First-principles data

We ran vdW-DF2 on tetragonal Bi2O2Te (I4/mmm, #139) and found that its calculated gap between filled and empty levels is 0.000 eV.

When monoclinic U2SbAsSe2(010) (P2_1/m, #11) (6.0 Å film) is calculated with PBEsol, the surface energy is 1.13 J/m2.